Computed values

When CaMn2Bi2 (No. 11) is calculated with r2SCAN meta-GGA, the energy above hull is 33 meV/atom, the cohesive energy is 3.01 eV/atom, the density is 7.12 g/cm³ and the formation energy with spin-orbit coupling is -0.360 eV/atom.